Computed values

the reaction Rh(cod)(Cp)* → Rh(Cp)* + cod* on Rh(100), cod: 1,5-cyclooctadiene by harmonic transition-state theory on r2SCAN+rVV10//rev-vdW-DF2 (remark: the same calculation in rev-vdW-DF2 missed its lab check on barriers; a much lower path may exist; DFT didn't follow the whole path) => log10(k1/s⁻¹), forward step, T = 200 °C -8.1, log10(k1/s⁻¹), forward step, T = 300 °C -4.3, log10(k1/s⁻¹), forward step, T = 400 °C -1.6, common logarithm of the rate constant of the back reaction in s⁻¹ per site, at 300 °C and unit coverages -21.7, log10 of the fraction of gas-phase collisions with the surface that lead to reaction at 300 °C -0.8